- NaAgIn4Pb (P4/mmm): r2SCAN+rVV10 magnetic moment per atom 0.00 μ_B/atom
- CsPbPO4 (Pnma): DFT-r2SCAN V/N 18.3 Å3/atom
- Pb2CdTeO6 (R-3): DFT-r2SCAN E_f -1.27 eV/atom
- NaMgBO3 (C2/m): DFT-r2SCAN static dielectric constant 8.0